PBE gives the (110) surface of TaNbWC3 (I4mm) (6.6 Å film) a density of states within about 0.2 eV of the Fermi level of 0.465 states/eV per atom.

PBEsol gives a (010)-oriented surface of VTiO4 (Cmmm) (9.9 Å film) a density of states within about 0.2 eV of the Fermi level of 0.350 states/eV per atom, a spin polarisation near the Fermi level of 99.82 % and a largest spin moment on one atom of 1.341 μB.

LDA predicts that a (111)-oriented surface of Li3As (Pm-3m) (6.8 Å film) has a density of states within about 0.2 eV of the Fermi level of 0.388 states/eV per atom.

PW91 predicts that a (110)-oriented surface of B2 AgSc (Pm-3m) (4.9 Å film) has a density of states within about 0.2 eV of the Fermi level of 1.259 states/eV per atom.

PBE predicts that a (001)-oriented surface of tetragonal WSi2 (11.7 Å film) has a density of states within about 0.2 eV of the Fermi level of 0.490 states/eV per atom.

LDA predicts that the (001) surface of rutile VO2 (P42/mnm) (4.2 Å film) has a density of states within about 0.2 eV of the Fermi level of 0.395 states/eV per atom, a spin polarisation near the Fermi level of 92.02 % and a largest spin moment on one atom of 0.725 μB.

LDA predicts that the (110) surface of TiMo4 (I4/m) (10.0 Å film) has a density of states within about 0.2 eV of the Fermi level of 0.953 states/eV per atom.

PBE+D3(BJ) gives LaYC2I2 (Cm) a density of states within about 0.2 eV of the Fermi level of 0.298 states/eV per atom.